| compound | system | theory | remark | I_IR per cell (E ⊥ surface) [km/mol] |
|---|---|---|---|---|
| alpha-cristobalite SiO2 (101) surface carrying 4.9 × 10¹⁴ single silanols/cm² | band of the Si-O stretch of OH bonded to Si (mixed with the bend of OH bonded to Si; motion of the slab's own bonds; the lower in wavenumber of 2 such; 2 modes per cell) at the reacting site after the step O-Hf(C5H5)(OH)2* + H2O → O-Hf(OH)3* + CpH (earlier: HfCp(NMe2)3 binds at O-H and loses NMe2 as HNMe2, then H2O replaces the grafted group's NMe2 with OH, releasing HNMe2 (twice)), in-plane cell area of 1.6 nm² | r2SCAN+rVV10 | not checked against measurements; the product may have lower forms | 190 |